* wurtzite ZnO in P63mc, Se on O's site, charge +1, spin 1/2, about C1 symmetry, nucleus: Zn with 3 O at 1.93 to 1.95 Å and 1 Se at 2.39 Å, 2.39 Å from the atom with the most spin: PBEsol on HSE06 geometries ⁶⁷Zn quadrupolar coupling constant CQ 26.6 MHz, Voronoi spin population of the atom 0.027 electrons